Calculated properties

r2SCAN predicts that Si substituting for Al (Si_Al) in AlSb (q = -1, Si displaced from the lattice site on relaxation, similar to a vacancy–interstitial complex) has a Si–Sb distance (4th nearest Sb among the neighbors of Si and of its original site) of 4.09 Å and a Si–Sb stretching force constant for the 4th nearest Sb among the neighbors of Si and of its initial site of 0.2 eV/Å².